Q: What does DFT (PBEsol) give for Sn2AuPd2 [P3m1, No. 156]?
A: The density of states within about 0.2 eV of the Fermi level is 0.348 states/eV per atom, the Drude plasma energy (mean over directions) is 4.957 eV, the Drude plasma energy (in the basal plane) is 5.417 eV, the Drude plasma energy (along c) is 3.877 eV, the resistivity times mean free path, ρλ (mean over directions) is 16.90 10⁻¹⁶ Ω m² and the resistivity times mean free path, ρλ (in the basal plane) is 14.68 10⁻¹⁶ Ω m².

Q: What does HSE06 hybrid DFT give for In2TlCsBr4 [P2/m, No. 10] (same cell size and shape as CsTlIn2I4)?
A: The calculated band gap is 3.28 eV.

Task: estimate the HSE06 hybrid DFT result for antiperovskite Co4N.
Answer: magnetic moment 1.42 μB per atom

Task: estimate the r2SCAN meta-GGA result for BaKSb [F-43m, No. 216].
Answer: density 3.530 g/cm³, mean distance to the nearest neighbour 3.572 Å, lattice constant a 8.248 Å and mean distance from the Sb site to its 8 nearest neighbours 3.572 Å

Task: estimate the r2SCAN meta-GGA result for In4AuCu [P4/mmm, No. 123] (remark: without LO-TO splitting).
Answer: highest zone-center phonon 162 cm⁻¹

Task: estimate the DFT (PBEsol) result for Al2Sc6CN [Fm-3m, No. 225] (-2.4% axial strain in the [111] direction).
Answer: resistivity from phonons at 300 K (in the basal plane) 21.75 μΩ cm, resistivity from phonons at 300 K (along c) 21.79 μΩ cm, electron-phonon coupling constant λ 0.107 and electrons' mean free path at 300 K 14.28 nm

Task: estimate the evGW0@PBEsol result for NaIrS2 [R3m].
Answer: calculated band gap 1.60 eV

Q: What does vdW-DF-cx give for NiB [Cmcm, No. 63]?
A: The density of states within about 0.2 eV of the Fermi level is 0.291 states/eV per atom and the mean Fermi velocity is 4.708 10⁵ m/s.

Q: What does HSE06 hybrid DFT give for Ga2Al2P3Sb [Cmm2]?
A: The formation energy is -0.47 eV per atom.

Task: estimate the DFT (PBEsol) result for ordered GaP0.25Sb0.75 [Cmmm, No. 65].
Answer: formation energy 0.02 eV per atom

Task: estimate the PET-OMat-S (machine-learned potential) result for ordered W0.125Mo0.875 [I4/mmm, No. 139].
Answer: formation energy 0.00 eV per atom

Task: estimate the AM05 result for Pd2Ti [I4/mmm, No. 139] (-3% axial strain in the [001] direction).
Answer: density of states within about 0.2 eV of the Fermi level 0.700 states/eV per atom, mean Fermi velocity 3.192 10⁵ m/s, energy relative to the unstrained cell 7.158 meV/atom and uniaxial stress, positive in tension -5.325 GPa

Q: What does HSE06 hybrid DFT give for GaAgSc [P-6m2, No. 187]?
A: The bulk modulus is 89 GPa.

Q: What does r2SCAN meta-GGA give for Al2RhPt2Ru [P-4m2, No. 115]?
A: The resistivity times mean free path, ρλ (along c) is 19.75 10⁻¹⁶ Ω m².

Task: estimate the HSE06 hybrid DFT result for Ga4SiO8 [C2/m, No. 12] ((001)-plane biaxial strain: +1.5%).
Answer: calculated smallest direct gap 4.389 eV

Q: What does HSE06 hybrid DFT give for PtCs2Cl2Br2 [Pmm2, No. 25] (remark: doubtful)?
A: The hole mass (harmonic mean over directions) is 4.304 m_e.

Q: What does r2SCAN meta-GGA give for CsCl-type CoTi?
A: The volume is 13.3 Å³ per atom.

Task: estimate the DFT-LDA result for cubic WO3 (under +6.75% shear between [001] and [110]) (remark: without LO-TO splitting).
Answer: highest zone-center phonon 647 cm⁻¹

Q: What does r2SCAN meta-GGA give for V5Ti [P-3m1, No. 164]?
A: The volume is 13.8 Å³ per atom.

Task: estimate the PET-OMAD-S+D3(BJ) (machine-learned potential) result for ordered SrS0.5Te0.5 [P4/mmm, No. 123].
Answer: lowest optical phonon at the zone centre (negative if imaginary) 52.42 cm⁻¹

Q: What does SCAN give for ordered Ge0.125Si0.875 [R3, No. 146]?
A: The density of states within about 0.2 eV of the Fermi level is 0.052 states/eV per atom.

Q: What does r2SCAN+rVV10 give for Ga4AlN5 [R3m] (remark: doubtful: it includes the strain energy of another functional's geometry)?
A: The formation energy is -0.89 eV per atom.

Q: What does r2SCAN+D3(BJ) give for TaPt2S3Se3 [P3m1] (-0.8% uniaxial strain along [1-100])?
A: The density of states within about 0.2 eV of the Fermi level is 0.238 states/eV per atom, the energy relative to the unstrained cell is 0.534 meV/atom and the uniaxial stress, positive in tension is -1.051 GPa.

Task: estimate the HSE06 hybrid DFT result for Ba2NF [R-3m].
Answer: calculated smallest direct gap 1.910 eV